DFT results

a-SiO<sub>2</sub> with a surface OH coverage of 4.1 per nm², reaction C3H9OSi* + H* → C3H10OSi at a full inhibitor layer of (dimethylamino)trimethylsilane (bound by SiMe3(NMe2) + H* → SiC3H9* + C2H7N; 2.8 per nm²), supercell area of 1.45 nm²; rev-vdW-DF2//r²SCAN+rVV10 (remark: r2SCAN+rVV10 missed its lab check on layers' densities and losses; one patch of a glass that a learned potential made; the slab has a lower form); reaction energy (to the adsorbed products): 1.33 eV; reaction energy (to the separated products): 1.95 eV; desorption energy of the gaseous product: 0.62 eV
the reaction cyclo[C(CH(CH2)(CH3))CHCC(CH3)(O)CHCH]* + O* → cyclo[C(CH(CH2)2)CHCC(CH3)(O)CHCH]* + OH* on Ru(10-15); rev-vdW-DF2 (remark: not checked against measurements); reaction energy (each species adsorbed separately): 0.42 eV
the reaction Ti(N(CH3)2)2(NH)* → Ti(N(CH3)2)2* + NH* on N/Ti-terminated TiN(100); RPBE//rev-vdW-DF2 (remark: this method puts whole depositions too far uphill); reaction energy (each species adsorbed separately): 1.79 eV
MoO_ads → Mo_ads + O_ads on the (110) surface of molybdenum; RPBE//rev-vdW-DF2 (remark: this method puts whole depositions too far uphill); reaction energy (each species adsorbed separately): -0.53 eV
HCOO* dissociation to HCO* + O* at the (211) surface of rhodium; rev-vdW-DF2 (remark: not checked against measurements); reaction energy (each species adsorbed separately): 0.40 eV
β-Si<sub>3</sub>N<sub>4</sub>(0001) with NH<sub>2</sub> at 6.0 × 10¹⁴ cm⁻² and NH at 6.0 × 10¹⁴ cm⁻², reaction N-SiH2(NEt2)* + N → N-SiH2(NEtCHMe)* + NH (hydrogen abstraction by a radical; following N-H* + SiH2(NEt2)2 → N-SiH2(NEt2)* + HNEt2; the grafted Si is bonded to one NH of the surface), simulation cell of area 1.50 nm²; RPBE//r²SCAN+rVV10 (remark: not checked against measurements); reaction energy (from the separated reactants to the separated products): 0.10 eV; reaction energy (from the separated reactants to the adsorbed products, before desorption): 0.03 eV; desorption energy of the gaseous product: 0.06 eV
IrCl* + H* → Ir* + HCl* on Ir(111); r²SCAN+rVV10//rev-vdW-DF2 (remark: this method puts whole depositions too far uphill); reaction energy (each species adsorbed separately): 2.21 eV